Computed values

When SiH2Cl2 oxidative addition at Rh(Me-amd)(CO)2 forming RhH(Me-amd)(SiHCl2)(CO)2 in the gas phase (Me-amd: N,N'-dimethylacetamidinate) is calculated with ωB97X-D3(BJ), the Hirshfeld charge on the Rh in the first reactant is 0.22 e, the Si-H distance (reacting bond in the second reactant) is 1.47 Å, the Si-H Mayer bond order (reacting bond in the second reactant) is 0.94 and the Hirshfeld charge on the Si in the second reactant is 0.35 e.

We ran ωB97X-D3(BJ) on the gas-phase oxidative addition Rh(hfac)(CO)2 + N2H4 → Rh(hfac)(NH2)2(CO)2 (hfac: hexafluoroacetylacetonate) and found that its Hirshfeld charge on the Rh in the first reactant is 0.25 e, its N-N distance (reacting bond in the second reactant) is 1.42 Å, its N-N Mayer bond order (reacting bond in the second reactant) is 1.08 and its Hirshfeld charge on the N at the reaction site in the second reactant is -0.23 e.

When the gas-phase oxidative addition Rh(EtCp) + SiH2Cl2 → RhH(SiHCl2)(EtCp) is calculated with ωB97X-D3(BJ), the Hirshfeld charge on the Rh in the first reactant is 0.23 e, the Si-H distance (reacting bond in the second reactant) is 1.47 Å, the Si-H Mayer bond order (reacting bond in the second reactant) is 0.94 and the Hirshfeld charge on the Si in the second reactant is 0.35 e.